{"formula": "Cu2MnF8", "sg": "Fmm2, #42", "xc": "r2SCAN+U", "copper 3d occupation number per atom": 9.1, "band center ε_3d − E_VBM of occupied Cu states [eV]": -2.94, "manganese 3d occupation number per atom": 4.6, "band center ε_3d − E_VBM of occupied Mn states [eV]": -4.38, "fluorine 2p occupation number per atom": 5.6, "band center ε_2p − E_VBM of occupied F states [eV]": -2.94}
{"formula": "SrMgIr2Ga2", "sg": "P-3m1, #164", "xc": "r2SCAN", "elastic constant C11 [GPa]": 191, "elastic constant C12 [GPa]": 83.4, "elastic constant C13 [GPa]": 43.6, "elastic constant C33 [GPa]": 115, "elastic constant C44 [GPa]": 40.0, "elastic constant C14 [GPa]": 16.0}
{"formula": "InPaV2O8", "sg": "I-4, #82", "xc": "r2SCAN", "average volume of indium atoms by Bader partitioning [Å³]": 11.2, "average volume of protactinium atoms by Bader partitioning [Å³]": 14.6, "average volume of vanadium atoms by Bader partitioning [Å³]": 7.7, "average volume of oxygen atoms by Bader partitioning [Å³]": 12.1}
{"formula": "MnTaO3F", "sg": "P-1", "xc": "r2SCAN+U", "elastic constant C24 [GPa]": 4.0, "elastic constant C25 [GPa]": -0.1, "elastic constant C26 [GPa]": -1.0, "elastic constant C34 [GPa]": 33.0, "elastic constant C35 [GPa]": 1.5, "elastic constant C36 [GPa]": 0.2}